## ScInO3 (space group R3c), (11-20) slab, slab thickness = 8.1 Å
HSE03 results
calculated minimum direct band gap: 3.230 eV

## ordered W0.25Mo0.75S2 (space group Pm), two-dimensional structure, 2-layer-thick film
HSE06@PBE results
calculated minimum direct band gap: 2.073 eV

## In2GaP3 (space group P3m1), (11-20) slab, slab thickness = 6.1 Å
PBE0@PBE results
calculated minimum direct band gap: 2.198 eV

## MoSi3C4 (space group P3m1), (11-20) slab, slab thickness = 4.6 Å
revPBE results
calculated minimum direct band gap: 0.185 eV

## AlGa5P6 (space group Cm), (010) surface, 11.7 Å film
HSE06@PBE results
calculated minimum direct band gap: 2.404 eV

## rock-salt PbSe (space group Fm-3m)
PBE results
calculated minimum direct band gap: 0.259 eV
lab value: smallest direct gap = 0.29 eV (rocksalt, 300 K, direct)

## Ga2AlP3 (space group Imm2), (100) slab, slab thickness = 5.8 Å
HSE06@PBE results
calculated minimum direct band gap: 1.433 eV

## pyrite-type RuTe2, (001) slab, slab thickness = 9.7 Å
PBE0@PBE results
calculated minimum direct band gap: 1.766 eV